compound	case	method	remark	energy of removal at the most favourable site found, using surface ligands where any are needed [eV]
fluorinated bixbyite Y2O3(111), with 3.1 bridging F per nm², after adsorbing 2.1 HF per nm²	removal of one surface atom as YF3(g), 1.94 nm² cell	r2SCAN+rVV10	not checked against measurements; an upper bound	8.11